With RPBE, we obtain for B diffusion along the Σ17 (530)[001] symmetric tilt grain boundary in bcc W (remark: the same calculation in r2SCAN missed its lab check) a segregation energy from its most stable site in bulk W (negative if bound) of -3.60 eV.
Calculations on a C atom (bonded to O and Ni, and to Cu of the surface; one of 3 alike) of intact adsorbed Ni(CO)4 on pristine copper (111) substrate (coverage 1.14 × 10¹⁴ cm⁻²) with RPBE ΔSCF on r²SCAN+rVV10 geometries (remark: not checked against measurements) yield a core-level C 1s binding-energy shift (relative to C bonded to O and Ni in gaseous Ni(CO)4, after adding the adsorbate-free surface's work function) of -3.19 eV.